compound & space group & system & method & computed bandgap energy [eV] & expt. \\
\hline
Cu3VSe4 & P-43m & - & PBE & 0.81 & - \\
WGe$_2$ & I4/mmm, No. 139 & (001) slab, 16.6 Å slab & MS2 & 0.00 & - \\
TiO$_2$ & P4$_2$/nmc, No. 137 & - & PBEsol & 2.40 & TiO2 (phase not stated): band gap = 3.3 eV \\
HfPtS$_4$ & P2/m, No. 10 & 2D sheet, 1 monolayer & PBE+D3(BJ) & 0.85 & - \\
GeCSi$_4$ & P$\bar{1}$, No. 2 & (110) slab, 9.2 Å slab & PBEsol & 0.00 & - \\
Sr$_2$PbSnO$_6$ & C2/m, No. 12 & - & HSE06@PBE & 1.81 & - \\
ordered Hg$_{0.5}$Mg$_{0.5}$Te & R3m, No. 160 & - & r2SCAN & 0.61 & - \\
CdMgGa$_4$O$_8$ & F$\bar{4}$3m, No. 216 & - & PBEsol & 2.29 & - \\